Computed values

| crystal | space group | system | method | remark | result |
|---|---|---|---|---|---|
| Cr₂NPtW | No. 123 | neutral missing chromium atom, 40 atoms per supercell | r2SCAN | - | N(E) within ~0.4 eV of EF 0.624 states/eV per atom; spin polarization near the Fermi level -4.15 %; maximum local spin moment 2.441 μB |
| AsBaBiCaCd | No. 36 | (010) surface, thickness t = 9.3 Å | r2SCAN | - | electron affinity 2.04 eV |
| I₂O₂Sr₂Zn | No. 139 | nanosheet, 3-layer stack | HSE06+D3 | - | cleavage energy Ecl 0.19 J/m^2 |
| MnNa₂Se₄Sn | No. 82 | - | PBEsol | - | lattice parameter a 6.823 Å; unit-cell parameter c 9.658 Å |
| MoSnW | No. 139 | substitutional manganese impurity at the molybdenum site, 1/10 substitution | r2SCAN+SOC | - | N(E) within ~0.4 eV of EF 0.390 states/eV per atom |
| InNa₅S₄ | No. 11 | substitutional zinc impurity at the indium site, 1/4 substitution | PBEsol | doubtful: the moment doesn't fit the electron count, so bands are partly filled on this k-mesh | calculated largest gap near EF 1.900 eV; calculated electronic gap between occupied and empty levels 0.000 eV |
| Zr2PdGa | P4/mmm | (110) surface, 10.7 Å film | v2-sregTM | - | WF 3.89 eV |
| In₂S₃ (indium sulphide) | No. 1 | substitutional antimony impurity at the sulfur site (site 2 of 3), 1/21 substitution | r2SCAN+D3(BJ) | doubtful: this method may have relaxed the cell to another structure than the given one | energy of substitution 2.70 eV |
| Pb7S5SeTe | Imm2 | P substituting for S (site 5 of 5), 10% P | PBEsol | - | calculated electronic gap between occupied and empty levels 0.000 eV |
| As₄Au₄BiPd₄Sb₃Sr₄ | No. 107 | - | v2-sregTM | - | N(E) within ~0.4 eV of EF 0.422 states/eV per atom |
| Co₂CrGe₂Mn | No. 12 | - | r2SCAN | - | volume 12.7 A^3/atom |
| Au₆HfPd₂ | - | (100) thin film, ca. 12 Å thick, in the ordered crystal's own setting, outermost Au sites occupied by Hg | HSEsol | - | WF 4.33 eV |